{"compound": "CdBeS₂", "space_group": "No. 122", "method": "r²SCAN", "average phonon frequency of the Cd atoms [cm^-1]": 103, "average phonon frequency of the Be atoms [cm^-1]": 468, "average phonon frequency of the S atoms [cm^-1]": 270}